{"compound": "In₆Ga₄Al₂As₉N₃", "space_group": "#156", "method": "r2SCAN meta-GGA", "remark": "doubtful: it includes the strain energy of another functional's geometry", "ΔE_f [eV atom⁻¹]": -0.2}
{"compound": "SmCd", "space_group": "Pm-3m", "method": "SevenNet-l3i5 (machine-learned potential)", "ΔE_f [eV atom⁻¹]": -0.3}
{"compound": "Nb4AsP3", "space_group": "C2", "method": "r2SCAN meta-GGA", "ΔE_f [eV atom⁻¹]": -1.0}
{"compound": "WMo₂", "space_group": "#69", "method": "r2SCAN meta-GGA", "remark": "doubtful: it includes the strain energy of another functional's geometry", "ΔE_f [eV atom⁻¹]": 0.0}